Relaxed structures from a DFT study of a Si vacancy near the interface of Hf0.5Zr0.5O2/SiO2 on Si(001)

They can include metastable forms and reference structures, such as a clean host or a free molecule. Learned potentials proposed many of the starting structures, and made any amorphous part.

A periodic cell (H4Hf17O130Si121Zr16, charge -2), relaxed in HSE06:
288
Lattice="10.8885 0 0 0 10.8885 0 1.0861 -0.355 38.0228" pbc="T T T"
O 2.848 2.662 0.129
O 8.317 8.049 0.193
Si 4.021 3.788 0.313
Si 9.453 9.208 0.293
Si 1.59 1.668 0.43
Si 1.996 6.999 0.396
Si 7.196 6.918 0.518
Si 4.096 9.33 0.459
Si 7.493 1.736 0.597
Si 9.16 3.506 0.64
Si 2.811 -0.01 1.643
Si 0.229 8.082 1.569
Si 5.653 2.708 1.679
Si 3.006 5.396 1.735
Si 8.459 10.837 1.736
Si 8.291 5.32 1.817
Si 5.622 8.126 1.771
Si 0.091 2.69 1.867
Si 4.252 1.31 3.009
Si 9.768 6.724 3.022
Si 1.514 9.464 3.026
Si 1.541 4.086 3.092
Si 7.018 9.502 3.079
Si 9.767 1.222 3.211
Si 6.911 4.03 3.177
Si 4.328 6.727 3.15
Si 2.907 2.669 4.404
Si 2.895 8.113 4.409
Si 8.386 8.091 4.397
Si 5.608 10.839 4.414
Si 8.327 2.627 4.463
Si 0.19 5.412 4.465
Si 0.233 10.763 4.517
Si 5.629 5.385 4.555
Si 1.581 1.299 5.812
Si 6.962 1.278 5.816
Si 4.239 4.002 5.828
Si 9.702 4.017 5.801
Si 1.55 6.765 5.806
Si 7.037 6.756 5.829
Si 9.715 9.421 5.823
Si 4.265 9.463 5.794
Si 2.925 -0.059 7.183
Si 5.614 2.645 7.171
Si 11.07 2.651 7.153
Si 2.898 5.392 7.156
Si 8.363 5.373 7.2
Si 5.636 8.099 7.167
Si 11.072 8.077 7.187
Si 8.331 10.783 7.153
Si 9.677 1.284 8.496
Si 1.548 4.033 8.5
Si 6.959 4.011 8.536
Si 4.271 6.723 8.536
Si 1.546 9.447 8.524
Si 4.286 1.291 8.557
Si 9.725 6.734 8.573
Si 7.002 9.425 8.553
Si 11.013 10.777 9.839
Si 5.68 -0.067 9.89
Si 8.31 2.629 9.871
Si 2.927 2.71 9.863
Si 5.589 5.342 9.926
Si 11.107 5.375 9.89
Si 2.928 8.105 9.896
Si 8.325 8.04 9.96
Si 1.538 1.272 11.072
Si 9.693 4.019 11.164
Si 4.352 9.437 11.24
Si 6.928 1.333 11.3
Si 7.006 6.591 11.33
Si 1.564 6.758 11.272
Si 9.66 9.473 11.298
Si 4.297 3.955 11.351
Si 2.95 0.017 12.421
Si 11.023 2.561 12.403
Si 11.057 8.114 12.62
Si 8.302 -0.012 12.674
Si 8.33 5.153 12.702
Si 2.923 5.413 12.657
Si 5.708 8.063 12.654
Si 5.81 2.794 12.771
Si 1.359 4.01 13.732
Si 4.259 1.347 13.85
Si 1.579 9.602 13.752
Si 9.637 6.756 13.905
Si 9.56 1.523 13.957
Si 4.325 6.762 14.082
Si 6.983 9.501 14.11
Si 8.408 3.584 14.941
Si 2.573 2.528 15.028
Si 10.488 4.916 15.011
Si 0.438 0.279 15.146
Si 3.26 8.722 15.17
Si 5.035 10.401 15.155
O 7.013 4.487 15.316
Si 8.224 7.914 15.444
Si 6.009 5.742 15.494
O 1.526 1.409 15.615
O 6.944 7.008 15.889
H 11.215 5.256 16.251
O 8.227 2.603 16.359
O 3.038 3.362 16.375
H 5.316 -0.112 16.576
O 11.18 10.304 16.564
O 2.488 8.679 16.672
O 5.135 5.474 16.849
O 8.945 8.168 16.939
Si 1.292 9.417 17.485
Si 7.938 2.837 17.91
Si 2.614 3.427 17.919
O 6.506 3.577 18.13
O 1.126 4.069 18.146
O 10.052 6.019 18.087
Si 5.33 4.675 18.207
Si 9.805 7.611 18.184
O 11.243 8.333 18.248
O 2.662 1.937 18.524
O 9.293 3.569 18.502
O 3.844 4.197 18.673
Si 10.554 4.59 18.654
O 1.984 10.296 18.675
O 7.682 1.503 18.816
O 5.897 5.65 19.386
Si 2.063 0.804 19.463
O 9.034 7.867 19.645
O 11.453 1.306 19.876
O 6.699 10.179 19.953
Si 7.573 0.66 20.176
O 10.759 4.81 20.249
O 9.128 0.314 20.558
O 2.933 0.67 20.828
Si 6.384 5.258 20.864
Si 10.427 1.09 21.069
O 7.837 4.634 21.159
Si 9.225 8.073 21.233
Hf 6.045 8.868 21.243
O 7.031 1.36 21.541
O 5.309 4.213 21.524
O 6.374 6.733 21.57
O 3.299 5.845 21.715
O 10.384 9.026 21.666
Zr 9.749 4.542 21.825
O 10.086 2.474 21.92
O 4.211 8.318 21.963
O 7.869 8.64 22.036
O 9.356 6.67 22.102
O 2.841 3.247 22.191
Si 3.904 4.442 22.238
O 1.612 7.788 22.179
O 11.134 0.365 22.348
Si 3.07 7.269 22.418
O 5.525 10.294 22.562
Hf 3.104 1.134 22.714
O 11.304 4.873 23.198
Zr 0.745 9.308 23.15
O 2.652 10.064 23.293
Hf 6.604 0.954 23.446
Zr 7.604 6.701 23.358
O 4.863 1.945 23.544
O 1.616 1.908 23.772
O 3.861 4.65 23.899
O 6.488 5.077 23.881
Hf 10.466 1.625 23.954
O 8.432 2.045 23.991
O 8.876 4.951 23.988
O 3.376 7.267 24.089
O 5.912 7.666 24.147
Zr 4.501 9.274 24.136
Hf 1.863 3.907 24.223
O 11.508 7.905 24.708
O 10.662 -0.18 24.772
Zr 10.448 6.104 24.77
O 8.748 7.516 24.836
O 6.275 10.258 24.883
Hf 5.063 5.983 25.045
Zr 7.53 3.68 25.062
O 3.738 0.376 25.16
O 11.013 3.126 25.304
O 6.579 1.77 25.491
O 1.401 5.55 25.505
Zr 4.547 2.238 25.722
O 2.724 3.075 25.947
O 5.605 4.08 25.995
Hf 2.183 7.384 26.057
O 3.735 8.83 26.062
O 6.726 6.325 26.39
O 3.779 6.098 26.567
O 8.659 9.804 26.565
O 9.807 6.056 26.654
Zr 6.869 -0.188 26.752
Hf 8.327 7.629 26.833
Hf 10.572 10.495 26.82
O 1.494 0.829 26.921
O 1.302 9.174 26.931
O 8.006 3.794 26.966
Zr 3.063 10.522 26.969
O 9.964 1.514 27.11
Hf 0.952 2.766 27.198
O 4.744 0.973 27.389
O 6.541 8.887 27.603
Zr 6.517 4.968 27.946
O 1.927 6.934 28.105
O 9.98 7.964 28.106
O 7.292 1.197 28.19
O 10.407 3.965 28.254
Hf 8.896 2.55 28.445
O 2.256 3.817 28.382
O 4.925 3.733 28.537
Zr 3.378 5.522 28.556
O 8.045 6.21 28.607
Hf 9.976 5.904 28.81
O 5.222 6.467 28.903
O 10.642 10.374 28.913
Zr 0.839 8.552 29.049
O 2.799 9.745 28.962
Zr 5.622 1.929 29.242
O 0.927 1.91 29.429
Hf 5.79 8.394 29.439
O 7.312 3.492 29.471
O 5.432 10.524 29.702
O 3.75 1.545 29.941
O 11.091 6.96 30.182
O 9.264 1.893 30.325
Hf 2.373 3.002 30.263
O 2.916 5.13 30.439
O 7.39 8.242 30.438
Zr 10.899 0.518 30.644
Hf 3.643 10.41 30.595
O 9.563 4.676 30.824
O 4.458 8.528 30.973
O 0.887 9.385 30.963
O 5.858 2.53 31.32
Zr 7.933 3.268 31.478
O 1.981 0.87 31.662
O 1.075 3.71 31.722
Si 10.597 4.516 32.044
Si 7.731 8.435 32.002
O 3.52 3.401 32.129
O 7.093 4.962 32.162
Hf 11.177 7.886 32.226
O 2.419 7.238 32.327
O 9.19 7.874 32.251
O 9.899 0.143 32.355
O 7.492 9.982 32.373
Zr 2.531 5.205 32.545
Si 4.841 2.618 32.592
O 7.825 1.729 32.697
O 11.248 5.835 32.691
O 6.54 7.623 32.838
O 3.224 9.859 32.766
O 4.27 1.131 32.941
Si 8.427 0.272 33.002
O 4.763 5.988 33.028
Hf 4.076 7.978 33.035
Si 2.758 0.493 33.061
O 9.803 3.606 33.16
Si 6.408 5.975 33.182
O 5.43 3.317 33.938
O 11.178 8.724 34.019
O 1.929 0.789 34.374
O 2.47 5.238 34.489
O 8.269 0.077 34.615
O 7.206 5.856 34.591
Si 10.006 3.436 34.825
O 3.437 7.643 34.888
O 11.53 2.88 35.163
O 8.811 2.497 35.321
O 9.272 7.45 35.327
O 3.493 2.518 35.402
O 9.641 4.904 35.374
Si 1.967 1.935 35.538
Si 5.118 2.783 35.47
Si 2.471 6.482 35.531
Si 10.759 8.137 35.459
Si 7.827 1.241 35.648
O 6.216 1.566 35.578
Si 8.495 6.054 35.579
O 11.846 6.989 35.784
O 5.436 3.764 36.724
O 10.806 9.192 36.712
O 1.879 1.222 36.98
O 2.879 5.893 36.979
O 8.164 0.778 37.138
O 7.863 5.974 37.062
H 10.698 3.547 37.312
H 5.829 9.545 37.267
O 4.099 7.848 37.989

A periodic cell (H8Hf34O260Si243Zr32, charge +2), relaxed in HSE06:
577
Lattice="10.8885 10.8885 0 -10.8885 10.8885 0 1.0861 -0.355 38.0228" pbc="T T T"
O -2.555 8.066 0.249
O -8.027 13.573 0.18
O 2.865 13.571 0.183
O -2.557 18.963 0.24
Si -1.419 9.226 0.28
Si -6.854 14.701 0.297
Si 4.038 14.698 0.301
Si -1.418 20.119 0.274
Si 1.597 1.689 0.417
Si 2.013 7.016 0.379
Si -6.771 9.354 0.448
Si 4.118 9.354 0.446
Si 1.6 12.577 0.422
Si 2.015 17.904 0.374
Si -3.679 6.928 0.511
Si -3.677 17.823 0.505
Si -1.707 3.532 0.63
Si -3.378 12.647 0.582
Si 7.51 12.645 0.581
Si -1.705 14.422 0.631
Si 0.251 8.104 1.56
Si -8.06 10.904 1.633
Si 2.834 10.903 1.636
Si 0.25 18.993 1.554
Si 3.026 5.419 1.726
Si -2.407 10.863 1.725
Si 8.482 10.863 1.724
Si -5.214 13.628 1.671
Si 5.678 13.624 1.676
Si 3.026 16.307 1.725
Si -2.576 5.336 1.821
Si -5.248 8.146 1.764
Si 5.643 8.149 1.762
Si -2.575 16.232 1.814
Si 0.103 2.713 1.864
Si 0.106 13.605 1.866
Si -1.094 6.745 3.007
Si -9.357 9.488 3.009
Si 1.538 9.488 3.011
Si -6.615 12.224 2.987
Si 4.279 12.221 2.995
Si -1.094 17.638 3.005
Si 1.56 4.111 3.073
Si -6.546 6.751 3.137
Si 4.345 6.755 3.134
Si -3.849 9.525 3.059
Si 7.041 9.526 3.06
Si 1.565 15.001 3.077
Si -1.104 1.245 3.202
Si -3.958 4.052 3.179
Si -1.1 12.134 3.2
Si -3.96 14.952 3.168
Si -7.98 8.14 4.396
Si -2.478 8.115 4.379
Si 2.919 8.142 4.399
Si -5.26 10.867 4.39
Si 5.636 10.864 4.401
Si -7.962 13.581 4.384
Si -2.535 13.55 4.443
Si 2.934 13.583 4.388
Si 0.216 16.33 4.449
Si -2.478 19.006 4.381
Si -2.538 2.646 4.461
Si -5.245 5.416 4.546
Si 0.214 5.434 4.452
Si -10.636 10.784 4.505
Si 0.262 10.789 4.503
Si -5.244 16.31 4.544
Si -1.161 4.041 5.787
Si 4.251 4.034 5.806
Si -3.827 6.783 5.81
Si 1.573 6.792 5.786
Si -1.143 9.444 5.799
Si -6.603 9.492 5.765
Si 4.294 9.49 5.778
Si -9.287 12.212 5.791
Si -3.902 12.199 5.78
Si 1.614 12.21 5.794
Si 6.99 12.181 5.811
Si -1.15 14.929 5.78
Si 4.259 14.917 5.816
Si -3.827 17.675 5.812
Si 1.568 17.682 5.795
Si -1.15 20.332 5.813
Si 0.2 2.664 7.141
Si 2.914 5.42 7.145
Si -5.233 8.135 7.141
Si -2.518 10.835 7.111
Si -5.251 13.566 7.133
Si 0.223 13.569 7.138
Si 2.916 16.311 7.145
Si -2.501 5.398 7.181
Si 0.21 8.101 7.17
Si 5.671 8.135 7.158
Si -7.949 10.848 7.158
Si 8.362 10.8 7.16
Si 2.958 10.856 7.171
Si 5.646 13.562 7.152
Si -2.49 16.288 7.169
Si 0.202 18.991 7.185
Si 1.538 4.076 8.483
Si -6.593 6.759 8.505
Si -1.149 6.765 8.548
Si 4.301 6.755 8.506
Si -3.846 9.483 8.49
Si 1.577 9.47 8.498
Si -6.578 12.214 8.509
Si -1.158 12.19 8.472
Si 4.329 12.209 8.534
Si 9.711 12.189 8.501
Si -3.886 14.911 8.489
Si 1.577 14.946 8.498
Si 6.994 14.92 8.516
Si 1.568 20.365 8.514
Si 7.037 9.443 8.569
Si -1.144 17.631 8.562
Si 2.905 2.699 9.805
Si -5.215 10.834 9.838
Si 0.177 10.805 9.828
Si -2.52 13.557 9.837
Si 2.973 13.62 9.844
Si 0.196 5.393 9.899
Si 5.663 5.38 9.866
Si -7.941 8.131 9.872
Si -2.525 8.132 9.9
Si 2.96 8.131 9.869
Si 11.04 10.792 9.854
Si 5.705 10.854 9.892
Si 8.342 13.542 9.872
Si 0.233 16.28 9.89
Si 5.641 16.283 9.882
Si 8.363 8.038 9.976
Si 1.538 1.324 11.092
Si 1.6 12.182 11.052
Si -1.218 4.04 11.211
Si 4.263 4.073 11.227
Si -3.907 6.767 11.235
Si 1.569 6.79 11.219
Si -6.526 9.48 11.209
Si 4.364 9.475 11.216
Si -3.808 12.148 11.242
Si -1.148 14.89 11.19
Si 1.59 17.66 11.241
Si -1.183 9.503 11.279
Si 9.701 9.456 11.311
Si 7.023 12.198 11.314
Si 4.307 14.947 11.3
Si 6.995 6.616 11.359
Si 0.149 2.602 12.447
Si -7.918 10.927 12.394
Si 2.986 10.921 12.427
Si -5.49 13.268 12.374
Si 0.222 13.441 12.406
Si -2.563 5.415 12.595
Si 2.903 5.431 12.606
Si 0.208 8.132 12.599
Si 5.714 8.127 12.646
Si 2.948 16.356 12.641
Si 0.241 19.008 12.622
Si -5.213 8.131 12.65
Si -2.547 10.814 12.741
Si 8.336 10.803 12.72
Si 5.678 13.579 12.684
Si -2.448 16.144 12.714
Si 1.484 3.995 13.734
Si 1.494 14.872 13.71
Si -9.208 9.58 13.784
Si 1.609 9.616 13.755
Si -1.175 6.778 13.94
Si -1.133 12.253 13.947
O -3.021 15.029 13.873
Si 4.117 6.983 13.963
Si -6.624 12.144 14.032
Si 4.267 12.183 13.957
Si 9.774 12.175 13.96
Si -1.113 17.625 13.991
Si 7 14.974 14.058
Si 4.239 17.772 14.071
Si -3.885 9.43 14.158
Si 7.009 9.434 14.175
Si -2.019 14.194 14.948
Si -0.175 15.775 15.049
Si 2.603 2.529 15.114
Si 0.02 5.157 15.097
Si 2.604 13.397 15.106
Si 0.565 0.175 15.188
Si -2.179 2.931 15.224
Si 0.515 11.091 15.204
Si -5.047 5.741 15.341
Si -7.616 8.731 15.263
Si 3.224 8.842 15.256
Si -5.773 10.324 15.278
Si 5.109 10.388 15.259
Si -2.65 7.812 15.479
Si 8.265 7.804 15.477
O 1.568 1.386 15.631
Si 5.535 6.235 15.597
O 1.55 12.269 15.637
O -1.06 4.051 15.682
O 7.043 6.68 15.733
O -3.83 6.735 15.773
H 0.834 5.776 16.163
O -2.835 13.678 16.271
H 0.486 16.127 16.307
O 3.05 3.353 16.438
O 3.018 14.226 16.432
O 0.289 10.254 16.592
O 8.175 13.049 16.556
O 0.318 21.131 16.578
O 2.477 8.685 16.718
H -5.492 10.802 16.66
H 5.391 10.779 16.668
O 5.092 16.305 16.743
O 2.478 19.524 16.719
O 4.981 5.592 16.915
O -1.978 8.098 16.947
O -2.032 18.951 16.981
Si 1.262 9.386 17.582
Si 1.285 20.26 17.572
Si -3.044 13.785 17.896
O 6.488 14.473 17.867
Si 2.547 3.388 17.988
O -0.867 5.926 17.979
Si 7.849 13.618 18.043
Si 2.596 14.277 17.999
O -4.471 14.569 17.967
O -0.839 16.853 18.038
O 1.037 3.993 18.078
Si -1.112 7.512 18.206
O 0.329 8.246 18.229
O 1.094 14.906 18.158
Si 5.321 15.552 18.15
Si -1.123 18.429 18.25
O 0.305 19.176 18.246
Si 5.239 4.719 18.284
O -1.635 14.435 18.399
O -1.677 3.493 18.511
O -8.251 12.787 18.56
O 2.666 12.786 18.581
O 3.761 4.22 18.702
Si -0.411 4.519 18.666
O -8.913 10.273 18.713
O 1.945 10.281 18.73
O 3.846 15.088 18.656
Si -0.366 15.437 18.692
O -3.367 12.456 18.754
O 7.407 12.442 19.024
O -4.94 5.595 19.307
O 5.858 5.668 19.412
O -1.889 7.765 19.621
Si -8.837 11.663 19.553
Si 2.061 11.672 19.57
O -1.909 18.685 19.66
O 0.548 1.271 19.912
O -4.241 10.192 19.902
O 0.567 12.189 19.932
O 6.632 10.121 20.019
Si -3.383 11.569 20.141
O -0.176 4.784 20.224
Si 7.508 11.473 20.305
O -0.198 15.666 20.258
O -1.798 11.268 20.39
O 9.107 11.185 20.452
Si -4.504 5.261 20.837
O -7.958 11.528 20.884
O 2.937 11.51 20.903
Si -4.52 16.158 20.912
Si -0.521 1.062 21.085
O -3.059 4.614 21.107
Si -0.534 11.979 21.073
O -3.074 15.495 21.097
Si -1.677 8.047 21.216
Hf -4.867 8.894 21.253
Si -1.701 18.942 21.263
Hf 5.987 8.871 21.385
O -4.512 6.746 21.503
O -0.483 8.994 21.536
O -3.876 12.24 21.523
O -5.608 15.106 21.517
O 5.296 15.113 21.478
O 6.377 6.744 21.588
O -0.494 19.871 21.586
O 3.263 5.818 21.727
O 7.074 12.128 21.7
O 3.281 16.708 21.697
O -0.865 2.456 21.905
Zr -1.169 4.518 21.859
O -6.694 8.298 21.918
O 4.139 8.291 21.927
O -0.857 13.367 21.904
Zr -1.189 15.411 21.891
O -3.019 8.659 21.998
O -1.557 6.657 22.091
O 7.866 8.659 22.086
O -1.583 17.54 22.113
O 2.84 3.212 22.211
O 1.55 7.736 22.201
O 2.878 14.088 22.207
Si 3.905 15.316 22.241
O 1.595 18.65 22.157
Si 3.881 4.424 22.265
O 0.12 0.317 22.373
Si 3.018 7.243 22.432
O 0.054 11.203 22.369
Si 3.057 18.138 22.399
O -5.416 10.318 22.555
O 5.381 10.338 22.645
Hf -7.768 11.994 22.807
Hf 3.157 11.978 22.82
Zr 0.677 9.277 23.143
Zr 0.712 20.155 23.141
O 0.393 4.845 23.185
O 0.397 15.735 23.191
O -8.287 10.022 23.286
O 2.562 10.022 23.316
Zr -3.307 6.707 23.358
Zr 7.592 6.725 23.426
Hf -4.299 11.842 23.467
Hf 6.582 11.796 23.602
O -6.008 12.871 23.563
O 4.894 12.881 23.634
O 1.577 12.753 23.726
O 1.57 1.875 23.753
O 3.836 4.647 23.915
O -4.416 5.086 23.858
O 3.843 15.55 23.891
O -4.419 15.976 23.871
Hf -0.462 1.591 23.989
O -2.033 4.932 23.96
Hf -0.459 12.483 23.983
O -2.486 12.935 23.979
O 8.406 12.93 24.043
O -2.032 15.828 23.987
O 3.343 7.264 24.1
O -4.992 7.672 24.111
O 5.872 7.684 24.12
Zr -6.416 9.263 24.132
O 3.369 18.153 24.068
Hf 1.834 3.88 24.234
Zr 4.419 9.264 24.202
Hf 1.853 14.761 24.211
O 0.577 7.886 24.711
O 0.604 18.758 24.692
Zr -0.467 6.082 24.779
O -2.163 7.5 24.825
O -0.253 10.684 24.79
O 10.631 10.679 24.792
Zr -0.447 16.958 24.805
O -4.638 10.255 24.873
O -2.136 18.403 24.866
O 6.241 10.211 24.954
Hf 5.046 16.871 25.033
Hf 5.036 5.98 25.051
O -7.185 11.28 25.087
O 3.711 11.254 25.118
Zr -3.391 14.562 25.073
Zr 7.508 14.567 25.072
O 0.107 3.111 25.309
O 0.117 14.004 25.297
O 1.379 5.531 25.501
O -4.317 12.646 25.508
O 1.405 16.415 25.497
O 6.581 12.627 25.586
Zr -6.349 13.128 25.747
Zr 4.546 13.137 25.789
O 2.705 3.051 25.943
O 2.705 13.936 25.93
O -7.174 8.831 26.039
O -5.308 14.964 25.979
O 5.586 14.963 25.966
Hf 2.141 7.365 26.072
O 3.699 8.816 26.1
Hf 2.17 18.257 26.053
O -4.175 6.307 26.375
O 6.716 6.306 26.372
O 3.754 6.093 26.57
O -2.261 9.789 26.564
O 8.629 9.794 26.604
O 3.772 16.987 26.561
O -1.105 6.041 26.654
O -1.085 16.919 26.676
Hf -2.584 7.621 26.837
Hf -0.354 10.478 26.837
Hf 10.542 10.481 26.839
Zr -4.055 10.681 26.761
Zr 6.831 10.668 26.831
O 1.469 0.816 26.913
Hf 8.31 7.621 26.87
O 1.269 9.161 26.938
O 1.465 11.708 26.921
O 1.276 20.043 26.92
O -2.902 3.789 26.97
Zr -7.858 10.512 26.951
Zr 3.021 10.514 26.988
O -2.903 14.67 26.965
O -0.944 1.506 27.122
O -0.948 12.395 27.101
Hf 0.929 2.752 27.215
Hf 0.927 13.646 27.205
O -6.169 11.814 27.365
O 4.711 11.812 27.401
O 6.536 8.826 27.633
O -4.37 8.858 27.6
Zr -4.386 4.965 27.951
Zr -4.389 15.843 27.953
O 1.891 6.911 28.111
O -0.929 7.953 28.104
O 1.911 17.805 28.097
O -0.923 18.834 28.122
O -3.619 12.065 28.194
O 7.277 12.065 28.242
O -0.499 3.958 28.262
O -0.501 14.835 28.265
O 2.248 3.798 28.386
Hf -2.015 13.42 28.45
O 2.25 14.683 28.379
Hf 8.877 13.432 28.458
O -5.973 14.579 28.51
O 4.919 14.575 28.493
Zr 3.352 5.507 28.559
O -2.864 6.21 28.606
Zr 3.355 16.397 28.551
O -2.862 17.087 28.611
Hf -0.933 5.898 28.818
Hf -0.929 16.775 28.833
O -5.682 6.439 28.904
O 5.207 6.429 28.909
O -8.104 9.735 28.929
O -0.275 10.365 28.926
O 10.63 10.358 28.926
O 2.763 9.741 28.96
Zr 0.832 19.428 29.047
Zr 0.814 8.546 29.055
Zr -5.279 12.795 29.254
Zr 5.611 12.81 29.267
O 0.917 1.898 29.43
Hf -5.109 8.375 29.444
O 0.914 12.784 29.435
Hf 5.781 8.354 29.467
O -3.591 14.373 29.473
O 7.297 14.384 29.482
O -5.48 10.501 29.696
O 5.409 10.482 29.694
O -7.15 12.415 29.945
O 3.744 12.416 29.962
O 0.175 6.96 30.194
O 0.198 17.842 30.193
Hf 2.362 2.987 30.272
O -1.643 12.775 30.333
O 9.257 12.782 30.338
Hf 2.36 13.874 30.271
O 2.903 5.119 30.443
O 2.911 16.002 30.436
O -3.511 8.241 30.451
O 7.385 8.224 30.461
Hf -7.276 10.387 30.579
Hf 3.623 10.386 30.594
Zr -0.004 11.399 30.655
Zr 10.89 11.399 30.65
O -1.336 4.673 30.832
O -1.335 15.563 30.834
O -6.457 8.508 30.964
O 4.429 8.5 30.98
O 0.882 9.381 30.969
O 0.913 20.268 30.959
O -5.037 13.405 31.323
O 5.853 13.409 31.332
Zr -2.967 14.151 31.48
Zr 7.927 14.153 31.487
O 1.977 0.873 31.671
O 1.067 3.705 31.729
O 1.972 11.758 31.677
O 1.068 14.598 31.727
Si -0.298 4.513 32.046
Si -3.17 8.44 32.014
Si 7.729 8.432 32.022
Si -0.296 15.405 32.05
O 3.515 3.398 32.135
O 3.513 14.285 32.138
O -3.796 4.957 32.182
Hf 0.273 7.88 32.223
O -3.801 15.844 32.176
Hf 0.289 18.771 32.218
O 2.408 7.231 32.343
O -1.712 7.881 32.276
O 2.416 18.12 32.333
O -1.697 18.77 32.275
O -3.413 9.987 32.388
O 7.482 9.981 32.389
O -1 11.028 32.369
O 9.894 11.019 32.362
Zr 2.523 5.201 32.545
Zr 2.528 16.091 32.541
Si -6.052 13.504 32.594
Si 4.833 13.503 32.599
O 0.351 5.831 32.7
O -3.069 12.626 32.724
O 7.825 12.62 32.721
O 0.355 16.723 32.7
O -4.365 7.625 32.848
O -7.661 9.859 32.766
O 3.225 9.858 32.773
O 6.536 7.62 32.858
O 4.757 5.984 33.047
Hf -6.81 7.978 33.026
Hf 4.07 7.974 33.039
Si -2.472 11.162 33.01
Si 8.424 11.157 33.007
O -6.621 12.027 32.977
O 4.265 12.024 32.976
O 4.755 16.87 33.04
Si -8.128 11.38 33.063
Si 2.756 11.379 33.069
O -1.087 3.604 33.17
Si -4.489 5.976 33.19
Si 6.402 5.973 33.191
O -1.082 14.494 33.174
O -5.459 14.212 33.94
O 5.429 14.209 33.944
O 0.301 8.714 34.028
O 0.312 19.604 34.023
O 1.935 0.792 34.384
O 1.935 11.678 34.392
O 2.453 5.233 34.502
O 2.456 16.123 34.498
O -3.689 5.865 34.607
O -2.622 10.967 34.63
O 8.275 10.965 34.629
O -3.679 16.742 34.604
Si -0.882 3.44 34.824
Si -0.878 14.328 34.827
O 3.431 7.646 34.906
O 3.439 18.536 34.895
O 0.639 2.885 35.188
O 0.642 13.772 35.194
O 3.497 2.529 35.438
O -1.247 4.905 35.39
O -1.614 7.457 35.361
O -2.066 13.392 35.356
O 3.499 13.414 35.443
O 8.82 13.391 35.354
O -1.239 15.793 35.396
O -1.606 18.345 35.354
Si 1.969 1.944 35.531
Si 2.465 6.483 35.526
Si -0.123 8.135 35.459
Si 1.97 12.83 35.537
Si -5.769 13.681 35.462
Si 5.122 13.676 35.466
Si 2.473 17.375 35.519
Si -0.116 19.025 35.453
Si -2.392 6.056 35.573
Si -3.06 12.139 35.647
Si 7.83 12.135 35.645
O -4.669 12.471 35.607
O 6.221 12.464 35.604
Si -2.385 16.944 35.571
O 0.959 6.996 35.833
O 0.968 17.889 35.83
O -0.081 9.203 36.717
O -5.451 14.669 36.726
O 5.445 14.662 36.73
O -0.077 20.095 36.711
O 1.885 1.236 36.992
O 2.89 5.899 36.987
O 1.887 12.124 36.998
O 2.899 16.79 36.98
O -3.012 5.979 37.076
O -3.011 16.874 37.071
O -2.73 11.675 37.152
O 8.159 11.673 37.151
H -0.139 3.612 37.328
H -5.032 9.575 37.267
H 5.854 9.573 37.263
H -0.135 14.495 37.328
O -6.772 7.872 38.005
O 4.117 7.87 38.007
